Computed values

[DFT-r2SCAN] ordered Zn₀.₅Mg₀.₅Se₀.₂₅Te₀.₇₅ (R3m, no. 160), -2% [11-20] uniaxial strain: V/N = 29.1 Å3/atom
[PET-MAD-S 1.6 (machine-learned potential)] ordered Zn₀.₂₅Cd₀.₇₅Te (Pmm2, no. 25): softest optical mode frequency at q = 0 (negative if unstable) = 31.32 cm⁻¹, average lattice thermal conductivity at room temperature = 4.682 W m-1 K-1, direction-averaged lattice contribution to the thermal conductivity at room temperature with every element isotopically pure = 4.756 W m-1 K-1
[DFT-r2SCAN] intermetallic PtNi₃ (R-3m, no. 166): V/N = 12.2 Å3/atom
[DFT-HSE06] intermetallic VNi (P2₁/m, no. 11): bulk modulus K = 227 GPa
[DFT-PBEsol] Ca₃Ga₂As₄ (calcium gallium arsenide) (C2/c, no. 15): softest optical mode frequency at q = 0 (negative if unstable) = 65.07 cm⁻¹
[DFT-r2SCAN] LaWF₆ (lanthanum tungsten fluoride) (Fm-3m, no. 225), at the lattice parameters of ScWF₆: softest optical mode frequency at q = 0 (negative if unstable) = -201.8 cm⁻¹
[DFT-r2SCAN] intermetallic MnNi₅ (P4/mmm, no. 123) (remark: not the ground state): magnetic moment per atom = 1.21 μ_B/atom
[DFT-HSE06] A15 V3Au (Pm-3n), +0.8% biaxial strain in the (110) plane (remark: without LO-TO splitting): highest-frequency Γ mode without LO–TO splitting = 275 cm⁻¹
[DFT-r2SCAN] intermetallic TiCuAu (I4mm, no. 107): DOS near EF (about ±0.2 eV) = 0.395 states/eV per atom, Fermi velocity averaged over the Fermi surface = 3.656 10⁵ m/s, spin polarization ratio near the Fermi energy = 40.84 %, max. atomic spin moment ms = 0.371 Bohr magnetons
[WC] YPd₆Sb (yttrium palladium antimonide) (P4/mmm, no. 123): DOS near EF (about ±0.2 eV) = 0.389 states/eV per atom
[HISS] intermetallic BaEu₄Cd (P4/mmm, no. 123) (remark: doubtful: it relaxed to a cell whose proportions differ from the given one's by over 8%): softest optical mode frequency at q = 0 (negative if unstable) = 27.49 cm⁻¹
[DFT-r2SCAN] intermetallic TiNbCu₄Al₂ (Pmm2, no. 25): DOS near EF (about ±0.2 eV) = 0.679 states/eV per atom